DFT results

Ca16La7BeSb8O48 (P1, No. 1) was studied in r2SCANh, where its calculated band gap E_g equals 1.5 eV. MgHfO3 (Pnma, No. 62) was studied in r2SCAN, where its magnetic moment per atom equals 0.0 Bohr magnetons per atom. Within r2SCAN+U+rVV10, CuTaO3 (R-3) is found to have a mean atomic volume of 12 Å³/atom. Within r2SCANh, Tl4Sr8PdNb10WO40 (Pm, No. 6) is found to have a magnetic moment per atom of 0.0 Bohr magnetons per atom. NaIn7V7O28(ClO4) (P1, No. 1) was studied in r2SCANh, where its mean atomic volume equals 14 Å³/atom. KTl7U2O10 (Cm) was studied in r2SCAN, where its ρ equals 8.99 g cm⁻³, its E_compound − E_competing phases equals 66 meV/atom and its cohesive energy of the solid equals 4.59 eV per atom. The (101) surface of BaCuSi (Pnma) was studied in r2SCAN, where its surface energy equals 0.6 J/m². Within r2SCAN+rVV10, Nb5Se4 (I4/m, No. 87) is found to have a mean atomic volume of 19 Å³/atom. Within r2SCAN+rVV10, the B3 MgTe (211) surface is found to have a surface energy of 0.6 J/m². Within RPBE, the NiCu3 (112) surface (Cmmm, No. 65) (NM calculation) is found to have a surface energy of 1.3 J/m². Sm3Sc(HO2)(SeO4)4(OH)3·4H2O (P1, No. 1) was studied in r2SCAN+rVV10, where its self-trapped hole level depth equals 3.10 eV and its stabilisation energy of the self-trapped hole relative to the delocalised hole equals 1.62 eV. Within r2SCAN+U, the O self-interstitial (O_{i}) in BaMgNi3O8 (R-3m, No. 166) is found to have a binding energy of a single interstitial O atom of -0.57 eV, a change in cell volume induced by one extra oxygen atom of 6.2 Å^3, a change in total cell magnetisation on addition of one oxygen atom of 0.00 Bohr magnetons and a magnitude of the volume change on inserting one O atom of 6.2 Å^3. Within r2SCAN+rVV10, Ba7Bi3 (I4/mmm, No. 139) is found to have a magnetic moment per atom of 0.0 Bohr magnetons per atom. Within r2SCAN, Os2B3 (P-6m2) is found to have a formation enthalpy of -0.3 eV per atom. Li2BaTa2O7 (I4/mmm, No. 139) was studied in r2SCAN, where its mean atomic volume equals 12 Å³/atom. FeSi5(P2O7)6 (P-1, No. 2) was studied in r2SCAN, where its calculated band gap E_g equals 0.5 eV.